formula  symmetry  system  theory  DOS within ~0.4 eV of E_F [states/eV per atom]
InGe  P4/mmm  -  r²SCAN-L  0.499
TaTi2C2Si  P-3m1  neutral antisite titanium on the silicon sublattice, 48-atom cell  DFT (PBEsol)  0.341
Nb2Ni3Si  R-3m  -  DFT (PBEsol)  1.219
Ta2MoCo9  P-3m1  neutral cobalt-site vacancy (next to 8 Co, 1 Mo and 3 Ta), 36-atom cell  r²SCAN+rVV10  0.790
ordered Hf0.75Ti0.25N  P4/mmm  substitutional oxygen impurity at the nitrogen site (next to 2 Hf and 4 Ti), 1 in 16  PBEsol+U  0.355
InAu2Sb  P4/mmm  Ge substituting for Sb, 1 in 8  TM  0.433
Sn5Ge4Si3  Cm  neutral antisite silicon on the tin sublattice (next to 1 Ge, 1 Si and 2 Sn), 36-atom cell  DFT (r2SCAN)  0.098
Ga3Al3N4P2  P3m1  -  DFT (r2SCAN)  0.040